Calculations on a Zn atom (bonded to 3 O and 1 H; to 4 O without the defect; 1.71 Å from the defect) at interstitial H (charge -1; as H on metal; nearest metals Zn at 1.6 Å, Zn at 1.7 Å, Zn at 2.5 Å, Zn at 2.9 Å and Zn at 3.1 Å) in amorphous InGaZnO4 of low density (5.53 g/cm³) with DFT (r2SCAN) (remark: such values missed their lab check; a learned potential made the glass; usually not the lowest form at this charge; includes a lasting rearrangement of the glass) yield a C_Q (e²qQ/h) of ⁶⁷Zn of 14.4 MHz and a η_Q of 0.46.